DFT results

Task: estimate the vdW-DF3-opt2 result for a 2D form of orthorhombic SrO4Cl2 in Ccce (2 ML).
Answer: electron affinity 2.07 eV

Q: What does r²SCAN give for the (11-20) surface plane of rhombohedral CdK2Rb2P2 in R-3m (14.5-Å-thick slab)?
A: The electron affinity is 1.99 eV.

Q: What does r²SCAN give for the (110) surface plane of cubic ZrCaF6 (12.0-Å-thick slab)?
A: The electron affinity is 2.81 eV.

Task: estimate the vdW-DF2 result for the (100) surface plane of delta-TaNO (7.8-Å-thick slab).
Answer: electron affinity 4.66 eV

Q: What does WC give for the (11-20) surface plane of trigonal Pb2MgS2Se in P3m1 (10.1-Å-thick slab)?
A: The electron affinity is 3.75 eV.

Q: What does r2SCAN+D3(BJ) give for a sheet of Sb2OSSe in C2/m (2 layers)?
A: The electron affinity is 3.58 eV.

Q: What does PBEsol give for the (010) surface plane of orthorhombic CdTlSb in Pnma (9.9-Å-thick slab)?
A: The electron affinity is 3.86 eV.

Task: estimate the HSE06 result for the (100) surface plane of tetragonal Fr2AsOF5 in I4mm (12.7-Å-thick slab).
Answer: electron affinity 1.81 eV

Task: estimate the HISS+SOC result for the (110) surface plane of cubic BiAgSr in F-43m (5.0-Å-thick slab).
Answer: electron affinity 2.73 eV

Q: What does PBEsol give for a 2D form of MnTeMoO6?
A: The electron affinity is 4.88 eV.

Q: What does PBEsol give for the (11-20) surface plane of rhombohedral ordered Ga0.8Al0.2P in R3m (5.8-Å-thick slab)?
A: The electron affinity is 5.13 eV.

Q: What does HLE16 give for the (010) surface plane of orthorhombic Ag2Se in Pnma (4.8-Å-thick slab)?
A: The electron affinity is 4.18 eV.

Task: estimate the HISS result for the (010) surface of Ga6P5Sb in Cm (17.6 Å film).
Answer: electron affinity 4.12 eV

Q: What does r2SCAN+rVV10 give for a 2D form of monoclinic In2SSe2 in C2/m (1 ML)?
A: The electron affinity is 4.51 eV.

Q: What does rVV10 give for a 2D form of rhombohedral Pt3MnO8 in R-3m (2 ML) (remark: not the ground state)?
A: The electron affinity is 6.40 eV.

Q: What does HLE17 give for the (110) surface plane of monoclinic TaKO3 in C2/c (7.8-Å-thick slab)?
A: The electron affinity is 3.04 eV.